a-InZnO (In:Zn = 1:2), Zn atom (bonded to 4 O at 1.95 to 1.99 Å), defect-free quenched configuration #4
functional: HSE06 on r²SCAN geometries
remark: such values missed their lab check; a learned potential made the glass
⁶⁷Zn quadrupole coupling C_Q (eQV_zz/h): 8.2 MHz

rock salt PbSe, Nb_Pb defect
functional: G₀W₀@r²SCAN + r²SCAN+rVV10 relaxation energies
remark: spin-orbit coupling matters here, and is left out; less sure for a partly filled d or f shell; a doubtful quasiparticle; not converged with the cell's size; not checked against measurements
transition level ε(3+/2+) measured from the VBM: 0.71 eV

polar o-phase (Pca21) Hf0.5Zr0.5O2 (011) film with 8 layers of metal ions and vacuum on both sides, polar c axis, layer-by-layer Hf/Zr ordering, coverage of 3 H2O on each face with 1 H⁺ relocated from the positive to the negative face, both per 37 Å²
functional: PBEsol on r²SCAN+rVV10 geometries
remark: not checked against measurements; some molecules are loosely bound and turn easily; sensitive to the arrangement of H
ΔE_vac (P+ surface minus P− surface): -0.67 eV

Al0.25Ga0.75N coherently grown on (0001)-oriented GaN, N atom (bonded to 4 Ga at 1.94 to 1.96 Å; 3.2 Å from the defect's centre; 3.5 Å into the GaN from the interface at the N face (000-1) of GaN) at an N vacancy (charge 0; spin moment 1 μB; 3.6 Å into the GaN from the interface at the N face (000-1) of GaN) in a stack
functional: r²SCAN ΔSCF on HSE06 geometries
remark: atoms' shifts narrowly missed their lab check; one small model of the interface; the alloy is an ordered stand-in; the mean of any spin-split line
N 1s chemical shift relative to the same atom in the absence of the defect: -0.13 eV

atomic Si adsorbed on Si-terminated NiSi2(111) precovered with 15.6 Si per nm², 1.15 nm² cell
functional: rev-vdW-DF2
remark: the surface itself rearranges
minimum Si(ads)-Si(surf) bond distance: 2.48 Å

aqueous-phase scission of the zinc–sulfur bond in Zn(OH)(H2O)2-SH (a molecular model for ZnS) by the OH⁻ ion, 1 M etchant, +3 explicit H2O, hydrolytic cleavage
functional: ωB97M-V/SMD//B3LYP-D4
remark: this method missed its lab check; includes the metal's uptake of water; the metal may hold too few waters
ΔG of the reactant complex vs. separated reactants (25 °C): -29.0 kJ/mol
Gibbs energy of activation Δ‡G at 25 °C referenced to the separated reactants (Zn–O bond making, Zn–S bond breaking): 29.9 kJ/mol
relative free energy of the product complex (PC) at 25 °C, with the sum of the isolated reactants set to zero: 19.1 kJ/mol

fluorinated α-Al2O3(0001), with 10.2 F per nm², reaction Al* + 3 F* + H2O(g) → Al vacancy + AlF2(OH)(g) + HF(g) at a top Al atom (originally bonded to 3 F and 3 O), in a rebuilt form of the surface, 1.37 nm² cell
functional: HSE06-D3(BJ)//r²SCAN+rVV10
remark: r2SCAN+rVV10 missed its lab check on which materials etch; the surface has many rebuilt forms, and lower ones may exist
overall reaction energy per removed atom: 4.99 eV

2H-WSe2 (P63/mmc), Cl on Se's site next to Re on W's site, 2H polytype, at the measured lattice, charge 0, atom: Cl with 2 W at 2.50 Å, 2 Se at 3.05 Å and 1 Re at 3.15 Å, part of the defect
functional: PBEsol ΔSCF on r²SCAN geometries
remark: such values missed their lab check, which had only other elements
Cl 2p XPS chemical shift vs. Cl on the Se site (q = +1): -1.95 eV

β-Si3N4, Hf_Si-O_i pair, charge -2, atom: Hf with 5 N at 2.00 to 2.95 Å and 1 O at 2.05 Å, part of the defect
functional: r²SCAN ΔSCF
remark: such values missed their lab check, which had only other elements; the frozen core may make Hf's shifts 10 to 20% too large
Hf 4f XPS chemical shift vs. Hf on the Si site (q = 0): -1.04 eV
initial-state component of the Hf 4f XPS chemical shift, referenced to hafnium substituting for silicon in the 0 charge state: -1.04 eV
final-state contribution to the Hf 4f core-level shift relative to Hf on the Si site in charge state 0: 0.00 eV

amorphous SiBCN with 8% H and one added Ru atom, charge state -1, averaged over the lowest-energy site in each cell
functional: r2SCAN
remark: the glass is a bond-switching model; charge or spin leaves the guest in some cells; the guest binds to a flaw of the glass in some cells
Bader charge of Ru: -0.01 e

CoCl2 surface with (10-14) orientation, ligand transfer Cl* + H(Me2amd) → Me2amd* + HCl (Me2amd = N,N'-dimethylacetamidinate), which hands Me2amd to a top Co atom (originally bonded to 5 Cl), cell area 1.49 nm²
functional: r²SCAN+rVV10
remark: not checked against measurements; the product has a lower form
overall reaction energy, separated reactants to separated products: 0.73 eV
desorption energy (E_des) of the gas-phase product: 0.56 eV

NbN (Fm-3m, no. 225), strained along the (111) plane normal, no lateral cell relaxation
functional: PBEsol
remark: in r2SCAN the structure is unstable, or nearly so, even before it's strained
true stress in tension at 36% strain: 77.6 GPa
true stress in tension at 39% strain: 80.3 GPa
true stress in tension at 42% strain: 82.4 GPa
true stress in tension at 45% strain: 84.0 GPa
true stress in tension at 48% strain: 85.0 GPa
true stress in tension at 51% strain: 85.6 GPa